Calculated properties

According to DFT-HSE06, polar orthorhombic (Pca21) HfO2 with Ba on 3.12% of the cation sites and W on 3.12% of the cation sites (stress-free, one quasi-random Hf30BaWO64 cell, single domain, axis 1 the long one and 3 along the polarization as counted from fluorite) (remark: not checked against measurements) has a second-order elastic constant C44 of 91 GPa, a second-order elastic constant C55 of 73 GPa and a second-order elastic constant C66 of 119 GPa.

At the HSE06 ΔSCF level, an Al atom (bonded to 1 F at 1.70 Å and 4 O at 1.82 to 2.03 Å; bonded to the added F; 2.3 Å into the amorphous Al2O3 from the interface) at an As dangling bond (backed by one As, one Ga and one In) with added F (charge -2; at the interface) in a stack of Al2O3/As-terminated In0.5Ga0.5As(001) (remark: atoms' shifts narrowly missed their lab check; one small model of the interface; the alloy is an ordered stand-in; the passivant doesn't stay bonded at the defect; the defect has rebonded away from its first site; the frozen core made Al's shifts 12% off in test molecules) shows a ΔBE(Al 2p) vs. the interior mean of defect-free amorphous Al2O3 of -1.12 eV.

At the r²SCAN+rVV10 level, the reaction Si-O + H2 → Si-H + H-O of one molecule with one Si-O bond in normal-density amorphous SiO2 generated by bond switching (single reaction site picked for a low TS: breaking bond 1.64 Å, first shell of attacked Si 4 O, first shell of leaving O 2 Si, angle at leaving atom 129°) (remark: the glass is a bond-switching model) shows a zero-point correction ΔE_ZPE for the intact molecule adjacent to the bond before reaction (vs. isolated molecule and pristine glass) of 0.07 eV, a zero-point vibrational energy (ZPVE) correction to the saddle-point energy relative to the free molecule and the gas-free glass of 0.12 eV and a zero-point contribution to the energy of reaction (referenced to the isolated molecule and pristine glass) of 0.23 eV.

At the rev-vdW-DF2 level, the band of the rock of CH3 bonded to three Mo (the higher in wavenumber of 2 such; one mode per cell) at the reacting site after the step AlMe3 → AlMe2* + Me* on bare Mo(110) (1.1 nm² cell) (remark: not checked against measurements; the product may have lower forms) shows a per-cell infrared absorption intensity for light polarized normal to the surface of 0.0 km/mol.